DFT results

Ni2InSn2 in Pmmn / TM (remark: doubtful: it includes the strain energy of another functional's geometry) / formation enthalpy: -0.24 eV per atom
CuPY, slab cut parallel to the (11$\bar{2}$0) plane, thickness t ≈ 8 Å (ordered-cell indices), Au substitution at the outermost Cu sites / HSE06 / calculated band gap E$_{g}$: 0.00 eV
Sc3Mo4 in I4/mmm, (101) surface, 9.4 Å film / HISS / density of states within about 0.2 eV of the Fermi energy: 0.679 states/eV per atom
FeTi$_{2}$ in No. 139 / EAM (force field) (remark: doubtful: it relaxed to a cell whose proportions differ from the given one's by over 8%) / cell volume per atom: 15.1 A^3/atom
AsCu$_{3}$Se$_{4}$ in No. 215, P substituting for As (PAs), substitution level 1/8 / GGA-PBEsol / substitutional energy: 0.07 eV
Co2FeSi in Fm-3m, Ga substituting for Fe, 1 in 8 / HSEsol / density of states within about 0.4 eV of the Fermi energy: 0.115 states/eV per atom / spin polarization P close to the Fermi level: 98.97 % / net spin magnetisation per cell: 43 μ_B / maximum atom-resolved spin moment: 3.284 μ_B
silver aluminium selenide (AgAlSe$_{2}$) in No. 84, (101) surface plane, 17.2 Å thick / r²SCAN / VBM depth below vacuum: 6.11 eV
CuLa$_{2}$Si$_{2}$Zn in No. 187, neutral Si vacancy (VSi) (next to 3 Zn), 24-atom cell, μ$_{i}$ = μ$_{i}$(pure element) / HSE06 (remark: doubtful: it includes the strain energy of another functional's geometry) / energy of formation: 2.47 eV
Nb$_{2}$Ti$_{3}$ in No. 139, (001) surface plane, 21.8 Å thick / rev-vdW-DF2 / density of states within about 0.2 eV of the Fermi energy: 1.755 states/eV per atom
Cd$_{5}$HgS$_{3}$Se$_{3}$ in No. 156, neutral antisite Cd on the Hg sublattice (CdHg), 48-atom cell, μ$_{i}$ = μ$_{i}$(pure element) / r²SCAN+D4+SOC (remark: doubtful: it includes the strain energy of another functional's geometry) / energy of formation: -0.98 eV
S$_{4}$SbV in No. 12 / HSE06+D3(BJ) (remark: doubtful: it includes the strain energy of another functional's geometry) / formation enthalpy: -0.76 eV per atom
ordered GeS$_{0.5}$Se$_{0.25}$Te$_{0.25}$ in No. 160, neutral antisite Se on the Te sublattice (SeTe), 32-atom supercell / r²SCANh / calculated maximum bandgap in the neighbourhood of the Fermi energy: 0.718 eV / calculated E$_{gap}$ (HOMO-LUMO): 0.718 eV
AgCu$_{4}$Ti$_{3}$ in No. 25, neutral Cu vacancy (VCu) (next to 4 Cu and 8 Ti), 32-atom cell, μ$_{i}$ = μ$_{i}$(pure element) / PET-OMat-S (machine-learned potential) / energy of formation: 1.38 eV
gallium monoxide (GaO) in No. 44, (110) surface plane, 5.8 Å thick / r²SCAN / surface formation energy: 2.09 J m⁻²
L21 AlCu$_{2}$Sc, (110) surface plane, 4.3 Å thick / AM05 / surface formation energy: 1.79 J m⁻²
calcium zirconium oxide (CaZrO$_{3}$) in No. 63 / GGA-PBEsol / incompressibility: 145 GPa [expt.: CaZrO3 (GdFeO3-type perovskite, Pnma): bulk modulus = 154 GPa (isothermal, from high-pressure compression)]
NiAg2Al4 in I4mm, neutral Al vacancy (next to 4 Ni), 35-atom cell, from the pure elements / GGA-PBEsol (remark: doubtful) / energy of formation: 1.37 eV
Ru$_{2}$SiV in No. 131 / r²SCAN / cell volume per atom: 12.9 A^3/atom
α-AuTi, Na substituting for Ti (NaTi), 25% Na doping / r²SCAN / a-axis lattice constant: 3.467 Å / c lattice constant: 5.886 Å / ⟨d⟩ from the doped site to its 14 NNs: 3.064 Å / lattice volume change on a per-atom basis: 5.077 %
Fe$_{3}$Mn$_{2}$Ni$_{3}$Pt$_{2}$ in No. 99, (110) surface plane, 3.7 Å thick / HSE06 (remark: not the ground state; doubtful) / spin polarization P close to the Fermi level: -0.90 %
Ca2Pb in Pnma, (100) surface, 7.4 Å film / vdW-DF2 / electron affinity: 3.16 eV
Ga2S2Te in I41md, Mo substituting for Ga, 1 in 16 / r²SCAN (remark: doubtful: the run may have ended in a false, metastable or unconverged electronic or spin state) / net spin magnetisation per cell: 1 μ_B / maximum atom-resolved spin moment: 0.672 μ_B
P$_{2}$Rh$_{5}$Y$_{2}$ in No. 123, neutral H interstitial ($\mathrm{H_{i}}$), 36-atom cell, μ$_{i}$ = μ$_{i}$(pure element) / r²SCAN / energy of formation: -0.07 eV
CaZnCdTeO6 in R3 / r²SCAN / cell volume per atom: 12.4 A^3/atom
MgSe$_{4}$SiTl$_{2}$ in No. 121, (100) surface plane, 11.9 Å thick / r²SCAN / surface formation energy: 0.20 J m⁻²
Ni$_{2}$SbSn in No. 59, As substituting for Sb (AsSb), substitution level 1/8 / GGA-PBEsol / density of states within about 0.4 eV of the Fermi energy: 0.491 states/eV per atom
AgBiCaSr in No. 216, Pd substituting for Ag (PdAg), substitution level 1/8 / r²SCAN / calculated E$_{gap}$ (HOMO-LUMO): 0.000 eV
In$_{4}$MgSr$_{5}$, slab cut parallel to the (110) plane, ~9 Å thick, outermost In replaced by Hg / r²SCAN (remark: doubtful) / density of states within about 0.2 eV of the Fermi energy: 0.718 states/eV per atom
Li2ZnHfS4 in P-42m / SevenNet-0 (machine-learned potential) / G$_{Hill}$: 15.11 GPa / modulus of elasticity (Hill average): 40.18 GPa / elastic stiffness c11: 52.32 GPa / elastic stiffness c12: 36.98 GPa / elastic stiffness c13: 30.95 GPa / elastic stiffness c33: 52.17 GPa
ordered W$_{0.25}$Mo$_{0.75}$S$_{0.25}$Se$_{1.75}$ in No. 156, neutral Se interstitial ($\mathrm{Se_{i}}$), 36-atom cell, μ$_{i}$ = μ$_{i}$(pure element) / GGA-PBEsol (remark: doubtful: it includes the strain energy of another functional's geometry) / energy of formation: 1.94 eV
GePt$_{2}$ in No. 157, Cu substituting for Ge (CuGe) (site 1 of 2), substitution level 1/9 / LDA (remark: doubtful: it includes the strain energy of another functional's geometry) / substitutional energy: 1.52 eV
hexagonal bromide of Millon's base, Te substituting for Br (TeBr) (6-fold site), substitution level 1/8 / r²SCAN (remark: doubtful: the k-mesh, or the interpolation on it, may be too coarse) / a-axis lattice constant: 6.677 Å / c lattice constant: 11.32 Å / ⟨d⟩ from the doped site to its 6 NNs: 3.338 Å / lattice volume change on a per-atom basis: 0.288 %